Computed values

* LiLa2RuO6 [P21/c], -0.75% biaxial strain in the (010) plane: PBE magnetic moment 0.3 μB per atom
* Cu5Co3 [Im-3m]: LDA magnetic moment 0.4 μB per atom
* Ti3Nb2Cr3N8 [Pm], +3.6% biaxial strain in the (010) plane, other dimensions held: PBEsol magnetic moment 0.4 μB per atom
* rhombohedral CdNiFe4O8 [R3m, rhombohedral], on the lattice of MgNiFe4O8: r2SCAN magnetic moment 1.6 μB per atom